Simulation summary

formula, symmetry, system, method, remark, result
C, Fd-3m, "substitutional Ti, charge +1, spin 1/2, about C1 symmetry, nucleus: C with 4 C at 1.52 to 1.55 Å, 3.86 Å from the atom with the most spin, the higher in isotropic coupling's size of 2 such", PBEsol on HSE06 geometries, -, "A_iso(¹³C) 7.99 MHz; dipolar part of the ¹³C hyperfine interaction, (A∥ − A_iso)/2 3.13 MHz; net unpaired spin inside the atomic Voronoi polyhedron 0.022 electrons"
3C-SiC, -, "B–B defect pair (B_C–B_C), 3C polytype, charge -1, spin 1/2, about C2v symmetry, nucleus: C with 4 Si at 1.87 to 1.90 Å, 3.11 Å from the atom with the most spin, mean of 4 alike", r2SCAN on HSE06 geometries, in a test radical the isotropic part was over 25% off the all-electron value, "A_iso(¹³C) 2.15 MHz; dipolar part of the ¹³C hyperfine interaction, (A∥ − A_iso)/2 1.15 MHz"